At the r2SCAN level, a Ga atom (bonded to 4 O; 2.90 Å from the defect) at interstitial H (charge +1; as a hydroxyl; nearest metals Ga at 2.4 Å, In at 2.7 Å, Ga at 2.8 Å, Zn at 2.9 Å and Ga at 2.9 Å) in a-InGaZnO4 (low density, 5.53 g/cc) (remark: such values missed their lab check; a learned potential made the glass) shows a quadrupole coupling C_Q of ⁷¹Ga of 23.5 MHz and a field-gradient asymmetry η of 0.44.
At the RPBE on r²SCAN geometries level, Mn on N's site in ZrN in Fm-3m (rich limits set by the pure elements or spontaneous vacancies, ignoring other compounds) (remark: not checked against measurements) shows a solution energy (Zr-rich, Mn from bulk Mn) of 3.89 eV and a solution energy (N-rich, Mn from bulk Mn) of 5.86 eV.
At the LAK on r²SCAN geometries level, an In atom (bonded to 5 O at 2.05 to 2.23 Å) in amorphous oxide of In and Zn in the atomic ratio 2:1 (pristine, quenched model 2) (remark: such values missed their lab check, which had only other elements; a learned potential made the glass; the sign means little, as η is near 1) shows a quadrupole coupling C_Q of ¹¹⁵In of -137 MHz.
According to r2SCAN, a Mg_Si center in 4H-carborundum (polytype 4H, cubic (k) Si lattice site, charge state q = -2) has a distance from Mg to C (the 3 nearest C) of 2.07 Å, a stretching force constant between Mg and C (the 3 nearest C) of 7.4 eV/Å², a distance from Mg to C (the 4th nearest C) of 2.10 Å and a stretching force constant between Mg and C (the 4th nearest C) of 6.7 eV/Å².